Computed values

* the product complex of the gas-phase ligand exchange MoOF4 + AlH3 → MoH(O)F3 + AlH2F, singlet: ωB97X-V Mo···Al separation in the additional bonding contact between the reactants 3.01 angstrom, MBO of the extra Mo–Al bond between the two reactants 0.21, Mo···H separation in the additional bonding contact between the reactants 1.75 angstrom, MBO of the extra Mo–H bond between the two reactants 0.70, F···Al separation in the additional bonding contact between the reactants 1.72 angstrom, MBO of the extra F–Al bond between the two reactants 0.81